TiNbO$_{4}$ (space group I$\bar{4}$m2, #119) by DFT (r2SCAN) (remark: the magnetic order is undecided) → maximum magnetic moment on an individual atom 0.40 μ_B, saturation magnetization 0.11 T, Fermi-level spin polarization magnitude 79 %, E(lowest non-FM order) − E(FM) 6.2 meV per magnetic atom
Lu$_{2}$SnS$_{5}$ (space group Imm2, #44) by DFT (r2SCAN) → formation energy per atom -1.6 eV per atom
CaMg(O$_{2}$)$_{2}$ (space group P2$_{1}$/c, #14), (100) slab by r2SCAN+rVV10 → γ$_{surf}$ 0.9 J/m²
Pb$_{3}$BiAuSeS$_{4}$ (space group Cm, #8) by rev-vdW-DF2 → atomic volume 27 Å3/atom
Mg$_{6}$Pd$_{3}$Sn (space group P$\bar{3}$m1, #164) by phonons alone in r2SCAN, at 300 K → electron mean free path λ at 300 K (r2SCAN) 13.7 nm
Sn$_{3}$Te$_{2}$Se (space group Pnma, #62), temperature: 300 by r2SCAN+rVV10 → c-axis lattice thermal conductivity at 300 K from the Boltzmann transport equation with r2SCAN 0.76 W/(m·K)
BaCu$_{2}$O$_{4}$ (space group P4/mnc, #128) by hybrid DFT (HSE06) → atomic volume 16 Å3/atom
LiMo$_{3}$N$_{4}$ (space group Pbcm, #57) by DFT (r2SCAN) → B$_{0}$ 280 GPa